DFT results

NbSiAs, slab model of the (100) surface, approximately 10 Å thick, with Sn on the outermost As sites | PBEsol | work function Φ 4.47 eV